Simulation summary

Rb2PbSnGeSe4 (Cm)
functional: DFT-PBEsol
energy of mixing from Rb2PbSn2Se4 and Rb2PbGe2Se4 in the C2/m structure: -3.561 meV/atom